Simulation summary

## wurtzite gallium(III) nitride, Li substitutional on Ga complexed with a P substitutional on N, charge -2, C3v symmetry, local vibrational mode: the 7th highest of 7, in a phonon gap
r2SCAN results
fraction of the mode's kinetic energy on a P atom 2.22 Å from the defect's Li atom: 0.32
mode kinetic energy fraction on the larger contributor of 2 nearby Ga atoms: 0.12
proportion of the vibrational mode's kinetic energy localised on the lithium of the defect: 0.11
modal KE fraction (nearby Ga, lower value of 2): 0.02

## 4H-silicon carbide, C-on-Si antisite defect complexed with an O substitutional on C, 4H polytype, charge +1, Cs symmetry, local vibrational mode: the 2nd highest of 3, mostly of atoms other than the defect's C and O, in a phonon gap
r2SCAN results
modal kinetic energy fraction (one C at 1.58 Å from the defect C): 0.21
mode kinetic energy fraction on the larger contributor of 2 nearby C atoms: 0.16
modal kinetic energy fraction (one C at 1.57 Å from the defect C): 0.13
modal KE fraction (nearby C, lower value of 2): 0.11